[r²SCAN] CuAu-type IrNb, Y-for-Ir substitution, 1/16 substitution: cell parameter a = 2.893 angstrom, c-axis lattice parameter = 3.885 angstrom, avg. dopant–NN distance (12 neighbors) = 2.976 angstrom, volume change per atom = 2.662 %
[LDA] Sn3InAg4Ba2 (#21), Ge-for-Sn substitution (5-fold site), 1/9 substitution: electronic DOS in a window of about ±0.4 eV centered on the Fermi energy = 0.505 states/eV per atom
[GAM] Sc4PdCu2Ga (R-3m), (10-10) surface, 4.0 Å film (remark: doubtful: it includes the strain energy of another functional's geometry): specific surface energy = 1.67 J/m²
[PET-MAD-S 1.6 (machine-learned potential)] RuWGe2 (#225): longitudinal wave velocity of the polycrystalline aggregate = 4.802 km/s, isotropic aggregate VS = 2.345 km/s, Debye temperature derived from elastic moduli = 322.8 K